When α-MoSi2 (I4/mmm) is calculated with DFT-PBE, the D(E) averaged from about 0.2 eV below to about 0.2 eV above EF is 0.088 states/eV per atom and the energy per atom referenced to the P6222 structure is -25.83 meV per atom.
When Ru2IrNi (Pmm2) (uniaxial ε_[100] = +1.5%, ε⊥ = 0) is calculated with AM05, the D(E) averaged from about 0.2 eV below to about 0.2 eV above EF is 1.195 states/eV per atom and the mean Fermi speed is 3.075 10⁵ m/s.
When CoNiSi4 (P4/mmm) (6 GPa) is calculated with revPBE, the D(E) averaged from about 0.2 eV below to about 0.2 eV above EF is 0.176 states/eV per atom.
We ran MS2 on SnAsGe2 (Pmm2) and found that its D(E) averaged from about 0.2 eV below to about 0.2 eV above EF is 0.388 states/eV per atom and its mean Fermi speed is 9.662 10⁵ m/s.